Simulation summary

Ca2RuAgO6 (space group R3), K substituting for Ca (site 1 of 2), 1 in 14 by GGA-PBEsol (remark: doubtful: it includes the strain energy of another functional's geometry) → substitution energy 4.0 eV
Zn2Sn2NAs3 (space group C2, monoclinic), mercury atom occupying a zinc lattice site, 1/8 substitution by r²SCAN → lattice constant a 12.39 Å, lattice constant b 5.663 Å, lattice constant c 5.613 Å, mean distance from the doped site to its nearest neighbour 2.324 Å, change in volume per atom 1.700 %
Ti6CoS2 (titanium cobalt sulfide) (space group P-62m, hexagonal), (10-10)-oriented surface, 5.8-Å-thick slab by r²SCAN → work function 3.8 eV
AmP (space group Fm-3m), (110) surface, 8.0 Å film by HLE17 → density of states within about 0.2 eV of the Fermi level 0.665 states/eV per atom, spin polarisation near the Fermi level 97.25 %, largest spin moment on one atom 6.641 μB
Ta-V-Pd compound Ta2V6Pd (space group Immm, orthorhombic) by PET-OMat-S (machine-learned potential) → transverse speed of sound in a polycrystal 2.205 km/s, elastic Debye temperature 302.5 K
MgZn2S2Se (space group Imm2), (100) surface, 9.7 Å film by HSE → calculated band gap 3.4 eV
MnPt7Si2 (manganese platinum silicide) (space group I4/mmm, tetragonal), (100)-oriented surface, 7.9-Å-thick slab by HSE12s (remark: not the ground state) → magnetic moment 0.5 μB/atom
CrVP2O8F2 (space group P-1, triclinic) by r2SCAN+rVV10 → largest spin moment on one atom 2.481 μB